formula, space group, system, theory, remark, result
W2Co3PtNi2, "Pmm2, orthorhombic", lattice parameters set to Fe2Co3PtNi2 values, r²SCAN+rVV10, -, density of states N(E) averaged over approximately E_F ± 0.2 eV 0.733 states/eV per atom
Nb5IrGa2, I4/mmm, -, r²SCAN+SOC, -, density of states N(E) averaged over approximately E_F ± 0.2 eV 0.877 states/eV per atom
Pd4Ag5, Immm, +1.5% biaxial strain in the (100) plane, PBEsol, -, density of states N(E) averaged over approximately E_F ± 0.2 eV 0.485 states/eV per atom; strain energy 5.367 meV atom⁻¹; mean biaxial stress (tension positive) 3.501 GPa
VMo2Se6, "P-31m, trigonal", -, rVV10, -, density of states N(E) averaged over approximately E_F ± 0.2 eV 0.403 states/eV per atom
CdHf2Mo, P4/mmm, -, r²SCAN, -, density of states N(E) averaged over approximately E_F ± 0.2 eV 0.681 states/eV per atom; average v_F 3.913 10⁵ m/s
Ru4Al5Ge, Cmmm, -, rMS-RPBEl, -, density of states N(E) averaged over approximately E_F ± 0.2 eV 0.207 states/eV per atom
IrCoGa2, "P4/mmm, tetragonal", -, TASK, -, density of states N(E) averaged over approximately E_F ± 0.2 eV 0.267 states/eV per atom; average v_F 6.556 10⁵ m/s; spin polarization ratio near the Fermi energy 19.45 %; largest single-site spin moment (m_max) 0.866 Bohr magnetons
niobium gallium carbide, "R-3m, rhombohedral", -, PBEsol, -, density of states N(E) averaged over approximately E_F ± 0.2 eV 0.438 states/eV per atom; average v_F 4.867 10⁵ m/s; polycrystalline shear modulus in the Voigt-Reuss-Hill approximation 83.86 GPa; isotropic Young's modulus in the Voigt–Reuss–Hill (VRH) scheme 217.9 GPa; single-crystal elastic constant C11 329.8 GPa; single-crystal elastic constant C12 97.60 GPa
Rh5Ni3, "I-4m2, tetragonal", -, HSE06, -, density of states N(E) averaged over approximately E_F ± 0.2 eV 0.575 states/eV per atom; spin polarization ratio near the Fermi energy -12.32 %; largest single-site spin moment (m_max) 1.137 Bohr magnetons
CuV2S6, "C2/m, monoclinic", -, optB88-vdW, doubtful, density of states N(E) averaged over approximately E_F ± 0.2 eV 0.457 states/eV per atom
In4AlN3As2, "Cm, monoclinic", +1% strain applied along the [010] axis, HSE06, -, density of states N(E) averaged over approximately E_F ± 0.2 eV 0.041 states/eV per atom; strain energy 0.611 meV atom⁻¹; uniaxial stress (tension positive) 1.161 GPa
Nb4W2AgCu, R-3m, -, PBEsol, -, density of states N(E) averaged over approximately E_F ± 0.2 eV 0.901 states/eV per atom; polycrystalline shear modulus in the Voigt-Reuss-Hill approximation 43.12 GPa; isotropic Young's modulus in the Voigt–Reuss–Hill (VRH) scheme 121.0 GPa; single-crystal elastic constant C11 281.9 GPa; single-crystal elastic constant C12 180.7 GPa; single-crystal elastic constant C13 161.1 GPa
Mg2LaSi2, "P4/mmm, tetragonal", -, r²SCAN, -, density of states N(E) averaged over approximately E_F ± 0.2 eV 0.311 states/eV per atom
PbZn4Te5, R-3m, at 2 GPa, r²SCAN, doubtful, density of states N(E) averaged over approximately E_F ± 0.2 eV 0.229 states/eV per atom
AgHg5Cu, "I4mm, tetragonal", -, PBEsol, -, density of states N(E) averaged over approximately E_F ± 0.2 eV 0.329 states/eV per atom
HfWS4, "C2/m, monoclinic", -, r²SCAN+D3(BJ), -, density of states N(E) averaged over approximately E_F ± 0.2 eV 0.499 states/eV per atom
TiCoAl2, P4/mmm, -, TPSS, -, density of states N(E) averaged over approximately E_F ± 0.2 eV 0.742 states/eV per atom; average v_F 3.212 10⁵ m/s
CsInHgSe2, "Cmme, orthorhombic", -, PBEsol, -, density of states N(E) averaged over approximately E_F ± 0.2 eV 0.107 states/eV per atom
TiNi3SiGe, P-6m2, at 6 GPa, HSE06, -, density of states N(E) averaged over approximately E_F ± 0.2 eV 0.366 states/eV per atom
Zr2IrPt3Si4, "P-4m2, tetragonal", -, PBEsol, -, density of states N(E) averaged over approximately E_F ± 0.2 eV 0.185 states/eV per atom
TiV2Cr, Fm-3m, -, LDA, -, density of states N(E) averaged over approximately E_F ± 0.2 eV 1.721 states/eV per atom; average v_F 3.461 10⁵ m/s
β-tungsten monoboride, "Cmcm, orthorhombic", "(001) biaxial strain, ε = -1.2%", r²SCAN, -, density of states N(E) averaged over approximately E_F ± 0.2 eV 0.356 states/eV per atom; average v_F 7.109 10⁵ m/s; strain energy 5.900 meV atom⁻¹; mean biaxial stress (tension positive) -8.029 GPa
LaY3Ag2, "P4/mmm, tetragonal", +3.6% strain applied along the [110] axis, WC, -, density of states N(E) averaged over approximately E_F ± 0.2 eV 1.181 states/eV per atom
HgSb2, P-3m1, -, TM, -, density of states N(E) averaged over approximately E_F ± 0.2 eV 0.340 states/eV per atom; average v_F 9.926 10⁵ m/s